First-principles data

When tetragonal MgO$_{6}$WZr (P4$_{2}$nm, No. 102) is calculated with r2SCAN, the rms vibrational amplitude of oxygen in the c direction at 298 K is 0.072 Å and the O RMS displacement ⊥ c at 298 K is 0.079 Å.
We ran r2SCAN on rhombohedral F$_{6}$NbRb (R$\bar{3}$, No. 148) and found that its rms vibrational amplitude of rubidium in the c direction at 298 K is 0.174 Å, its Rb RMS displacement ⊥ c at 298 K is 0.168 Å, its rms vibrational amplitude of niobium in the c direction at 298 K is 0.151 Å, its Nb RMS displacement ⊥ c at 298 K is 0.136 Å, its rms vibrational amplitude of fluorine in the c direction at 298 K is 0.212 Å and its F RMS displacement ⊥ c at 298 K is 0.185 Å.
We ran r2SCAN on tetragonal Au$_{2}$LaSi$_{2}$ (I4/mmm, No. 139) and found that its rms vibrational amplitude of lanthanum in the c direction at 298 K is 0.079 Å, its La RMS displacement ⊥ c at 298 K is 0.077 Å, its rms vibrational amplitude of gold in the c direction at 298 K is 0.102 Å, its Au RMS displacement ⊥ c at 298 K is 0.101 Å, its rms vibrational amplitude of silicon in the c direction at 298 K is 0.080 Å and its Si RMS displacement ⊥ c at 298 K is 0.088 Å.
When chalcopyrite AgGaSe$_{2}$ is calculated with r2SCAN, the rms vibrational amplitude of silver in the c direction at 298 K is 0.185 Å, the Ag RMS displacement ⊥ c at 298 K is 0.180 Å, the rms vibrational amplitude of gallium in the c direction at 298 K is 0.114 Å, the Ga RMS displacement ⊥ c at 298 K is 0.115 Å, the rms vibrational amplitude of selenium in the c direction at 298 K is 0.134 Å and the Se RMS displacement ⊥ c at 298 K is 0.118 Å.